Computed values

We ran r2SCAN on a film of a-Sc₀.₇Si₀.₃O₁.₄₁N₀.₁₆ on Ge (remark: a learned potential made the glass; this method failed its lab check) and found that its gate dielectric density is 3.335 g/cm^3 and its high-frequency dielectric constant of the insulator is 3.757. When amorphous Sc0.9Ca0.1O1.45 on GaN is calculated with r2SCAN (remark: a learned potential made the glass), the gate dielectric density is 3.624 g/cm^3 and the high-frequency dielectric constant of the insulator is 4.092. We ran r2SCAN on a film of a-Al₀.₈Tm₀.₂O₁.₅ on GaAs (remark: a learned potential made the glass; this method failed its lab check) and found that its gate dielectric density is 4.412 g/cm^3 and its high-frequency dielectric constant of the insulator is 2.915. When a film of a-Al₀.₉Hf₀.₁O₁.₅₅ on ML MoS₂ is calculated with r2SCAN (remark: a learned potential made the glass; this method failed its lab check), the gate dielectric density is 3.883 g/cm^3 and the high-frequency dielectric constant of the insulator is 2.891. When a film of a-Al₀.₉Zn₀.₁O₁.₄₅ on ML WS₂ is calculated with r2SCAN (remark: a learned potential made the glass; this method failed its lab check), the gate dielectric density is 3.270 g/cm^3 and the high-frequency dielectric constant of the insulator is 2.810. We ran r2SCAN on amorphous Al0.9Mg0.1O1.45 on Ge (remark: a learned potential made the glass; this method failed its lab check) and found that its gate dielectric density is 3.007 g/cm^3 and its high-frequency dielectric constant of the insulator is 2.719. We ran r2SCAN on a film of a-Ca₀.₇Si₀.₃O₁.₃ on GaN (remark: a learned potential made the glass) and found that its gate dielectric density is 2.873 g/cm^3 and its high-frequency dielectric constant of the insulator is 2.850. When a film of a-Ti₀.₈Zr₀.₂O₂ on Si₃Ge is calculated with r2SCAN (remark: a learned potential made the glass; this method failed its lab check), the gate dielectric density is 3.674 g/cm^3 and the high-frequency dielectric constant of the insulator is 4.590. When amorphous SrO on GaP is calculated with r2SCAN (remark: a learned potential made the glass; this method failed its lab check), the gate dielectric density is 4.264 g/cm^3 and the high-frequency dielectric constant of the insulator is 3.365. When a film of a-Al₀.₈Ga₀.₂O₁.₅ on Si is calculated with r2SCAN (remark: a learned potential made the glass; this method failed its lab check), the gate dielectric density is 3.468 g/cm^3 and the high-frequency dielectric constant of the insulator is 2.853. We ran r2SCAN on a film of a-Al₀.₉Zr₀.₁O₁.₃₃N₀.₁₅ on GaN (remark: a learned potential made the glass) and found that its gate dielectric density is 3.361 g/cm^3 and its high-frequency dielectric constant of the insulator is 3.126. We ran r2SCAN on a film of a-Sc₀.₈Ta₀.₂O₁.₇ on InSb (remark: a learned potential made the glass; this method failed its lab check) and found that its gate dielectric density is 4.777 g/cm^3 and its high-frequency dielectric constant of the insulator is 4.193. When a film of a-AlO₀.₃₃N₀.₇₈ on 4H-SiC is calculated with r2SCAN (remark: a learned potential made the glass), the gate dielectric density is 3.034 g/cm^3 and the high-frequency dielectric constant of the insulator is 3.930. We ran r2SCAN on a film of a-Sc₀.₈Nb₀.₂O₁.₇ on 4H-SiC (remark: a learned potential made the glass) and found that its gate dielectric density is 3.888 g/cm^3 and its high-frequency dielectric constant of the insulator is 4.252. We ran r2SCAN on a film of a-Al₀.₈Hf₀.₂O₁.₆ on ML WS₂ (remark: a learned potential made the glass; this method failed its lab check) and found that its gate dielectric density is 4.668 g/cm^3 and its high-frequency dielectric constant of the insulator is 3.088. When a film of a-Al₀.₆Sc₀.₄O₁.₅ on GaN is calculated with r2SCAN (remark: a learned potential made the glass), the gate dielectric density is 3.272 g/cm^3 and the high-frequency dielectric constant of the insulator is 3.285. When a film of a-Al₀.₉Sc₀.₁O₁.₅ on 4H-SiC is calculated with r2SCAN (remark: a learned potential made the glass), the gate dielectric density is 3.151 g/cm^3 and the high-frequency dielectric constant of the insulator is 2.894. When a film of a-BNbO₄ on Si is calculated with r2SCAN (remark: a learned potential made the glass; this method failed its lab check), the gate dielectric density is 2.936 g/cm^3 and the high-frequency dielectric constant of the insulator is 3.116. We ran r2SCAN on a film of a-Al₀.₈Dy₀.₂O₁.₅ on GaN (remark: a learned potential made the glass) and found that its gate dielectric density is 4.240 g/cm^3 and its high-frequency dielectric constant of the insulator is 2.916. We ran r2SCAN on a film of a-Ti₀.₉Lu₀.₁O₁.₉₅ on ML MoSe₂ (remark: a learned potential made the glass; this method failed its lab check) and found that its gate dielectric density is 3.837 g/cm^3 and its high-frequency dielectric constant of the insulator is 4.429. When a film of a-Al₀.₉Hf₀.₁O₁.₁₃N₀.₂₈ on GaN is calculated with r2SCAN (remark: a learned potential made the glass), the gate dielectric density is 3.823 g/cm^3 and the high-frequency dielectric constant of the insulator is 3.201. We ran r2SCAN on a film of a-Al₀.₈Zr₀.₂O₁.₆ on Si (remark: a learned potential made the glass; this method failed its lab check) and found that its gate dielectric density is 3.479 g/cm^3 and its high-frequency dielectric constant of the insulator is 3.009. We ran r2SCAN on amorphous Sr0.9Hf0.1O1.1 on Si (remark: a learned potential made the glass; this method failed its lab check) and found that its gate dielectric density is 4.689 g/cm^3 and its high-frequency dielectric constant of the insulator is 3.300. When amorphous Ca0.6Al0.4O1.2 on monolayer MoTe2 is calculated with r2SCAN (remark: a learned potential made the glass; this method failed its lab check), the gate dielectric density is 2.851 g/cm^3 and the high-frequency dielectric constant of the insulator is 2.908. We ran r2SCAN on a film of a-Sc₀.₈Hf₀.₂O₁.₆ on GaN (remark: a learned potential made the glass) and found that its gate dielectric density is 5.006 g/cm^3 and its high-frequency dielectric constant of the insulator is 4.241. When a film of a-Sc₂O₃ on SiGe₃ is calculated with r2SCAN (remark: a learned potential made the glass; this method failed its lab check), the gate dielectric density is 3.718 g/cm^3 and the high-frequency dielectric constant of the insulator is 4.258. We ran r2SCAN on a film of a-Sc₀.₇Si₀.₃O₁.₄₁N₀.₁₆ on GaN (remark: a learned potential made the glass) and found that its gate dielectric density is 3.335 g/cm^3 and its high-frequency dielectric constant of the insulator is 3.757. We ran r2SCAN on a film of a-Al₀.₈Hf₀.₂O₁.₆ on ML MoSe₂ (remark: a learned potential made the glass; this method failed its lab check) and found that its gate dielectric density is 4.668 g/cm^3 and its high-frequency dielectric constant of the insulator is 3.088. When a film of a-Sr₀.₈Al₀.₂O₁.₁ on Si₃Ge is calculated with r2SCAN (remark: a learned potential made the glass; this method failed its lab check), the gate dielectric density is 4.175 g/cm^3 and the high-frequency dielectric constant of the insulator is 3.142. When amorphous Ti0.7Y0.3O1.85 on GaN is calculated with r2SCAN (remark: a learned potential made the glass), the gate dielectric density is 3.979 g/cm^3 and the high-frequency dielectric constant of the insulator is 4.417. We ran r2SCAN on a film of a-NbYO₄ on GaN (remark: a learned potential made the glass) and found that its gate dielectric density is 4.746 g/cm^3 and its high-frequency dielectric constant of the insulator is 4.052. When amorphous Ti0.7Ga0.3O1.85 on 4H-SiC is calculated with r2SCAN (remark: a learned potential made the glass), the gate dielectric density is 3.751 g/cm^3 and the high-frequency dielectric constant of the insulator is 4.312.